{"formula": "polar orthorhombic hafnium oxide", "sg": "Pca2₁", "case": "Hf-site La neighboring Hf-site Ta (La_{Hf}–Ta_{Hf})", "xc": "PBE0", "remark": "some electrons of La_Hf–Ta_Hf(-6) may be the host's own; La_Hf–Ta_Hf(-6) may not be converged; some electrons of Ta_Hf(-5) may be the host's own; Ta_Hf(-5) may not be converged", "complex binding energy for La_{Hf}′ + Ta_{Hf}′′′′′ → (La_{Hf}–Ta_{Hf})′′′′′′ (positive if bound) [eV]": -0.27}